Simulation summary

Calculations on the gas-phase dissociative electron attachment e⁻ + Te(SMe)2 → Te(SMe)⁻ + SMe with r2SCAN-D4//ωB97X-D3(BJ) (remark: not checked against measurements) yield a thermochemical threshold energy at 0 K of 0.22 eV.
With CCSD(T)//ωB97X-D3(BJ), we obtain for the gas-phase ion-pair formation e⁻ + ReI3 → ReI2⁺ + I⁻ + e⁻ (remark: not checked against measurements) a thermochemical threshold energy at 0 K of 7.49 eV.
Calculations on the gas-phase dissociative ionization e⁻ + AlMe3(NH3) → AlMe2(NH3)⁺ + CH3 + 2 e⁻ with ωB97M-V//ωB97X-D3(BJ) (remark: not checked against measurements) yield a thermochemical threshold energy at 0 K of 8.53 eV.
With r2SCAN-D4//ωB97X-D3(BJ), we obtain for e + PtBr$_2$(CO) → Br + PtBr(CO)+ + 2e (dissociative ionization, gas phase) (remark: not checked against measurements) a thermochemical threshold energy at 0 K of 12.02 eV.
Calculations on B(OH)$_2$⁺ formation from an isolated B$_2$(OH)$_4$ molecule (e⁻ + B$_2$(OH)$_4$ → B(OH)$_2$ + B(OH)$_2$⁺ + 2e⁻) (parent molecule: tetrahydroxydiboron) with ωB97M-V//ωB97X-D3(BJ) (remark: not checked against measurements) yield a thermochemical threshold energy at 0 K of 11.10 eV.
With r2SCAN-D4//ωB97X-D3(BJ), we obtain for the electron-attachment-induced cleavage of vapor-phase PO$_2$Cl into neutral POCl and the atomic oxygen anion (remark: not checked against measurements) a thermochemical threshold energy at 0 K of 3.54 eV.
Calculations on the gas-phase dissociative electron attachment e⁻ + Sn(OH)(Me-amd) → Sn(OH) + Me-amd⁻ (Me-amd: N,N'-dimethylacetamidinato) with B2GP-PLYP-D3(BJ)//ωB97X-D3(BJ) (remark: not checked against measurements) yield a thermochemical threshold energy at 0 K of 1.89 eV.
With r2SCAN-D4//ωB97X-D3(BJ), we obtain for the electron-attachment-induced cleavage of vapor-phase CHCl$_2$I into neutral CCl$_2$I and the atomic hydrogen anion (remark: not checked against measurements) a thermochemical threshold energy at 0 K of 2.97 eV.
Calculations on the gas-phase dissociative ionization e⁻ + TiF4(OMe2) → TiF4⁺ + Me2O + 2 e⁻ with r2SCAN-D4//ωB97X-D3(BJ) (remark: not checked against measurements) yield a thermochemical threshold energy at 0 K of 14.96 eV.
Calculations on the gas-phase dissociative electron attachment e⁻ + SnCl2I2 → SnClI2 + Cl⁻ with B2GP-PLYP-D3(BJ)//ωB97X-D3(BJ) (remark: not checked against measurements) yield a thermochemical threshold energy at 0 K of -0.14 eV.
Calculations on the gas-phase ion-pair formation e⁻ + SiMe2Et → SiMe2⁻ + C2H5⁺ + e⁻ with PBE0-D3(BJ)//ωB97X-D3(BJ) (remark: not checked against measurements) yield a thermochemical threshold energy at 0 K of 10.24 eV.
With B2GP-PLYP-D3(BJ)//ωB97X-D3(BJ), we obtain for the gas-phase dissociative ionization e⁻ + TiOI → TiO⁺ + I + 2 e⁻ (remark: not checked against measurements) a thermochemical threshold energy at 0 K of 10.14 eV.
Calculations on the gas-phase dissociative ionization e⁻ + NH → N⁺ + H + 2 e⁻ with CCSD(T)//ωB97X-D3(BJ) (remark: not checked against measurements) yield a thermochemical threshold energy at 0 K of 17.83 eV.
Calculations on the gas-phase dissociative ionization e⁻ + TiCpMe3 → TiMe3 + Cp⁺ + 2 e⁻ with B2GP-PLYP-D3(BJ)//ωB97X-D3(BJ) (remark: not checked against measurements) yield a thermochemical threshold energy at 0 K of 12.21 eV.
Calculations on NiH(g) + e⁻ → Ni⁻(g) + H(g) with ωB97M-V//ωB97X-D3(BJ) (remark: not checked against measurements; the double hybrid and the other functionals disagree) yield a thermochemical threshold energy at 0 K of 1.91 eV.
Calculations on the gas-phase dissociative ionization e⁻ + MoCl3(OiPr) → MoCl2(OiPr) + Cl⁺ + 2 e⁻ with r2SCAN-D4//ωB97X-D3(BJ) (remark: not checked against measurements) yield a thermochemical threshold energy at 0 K of 16.66 eV.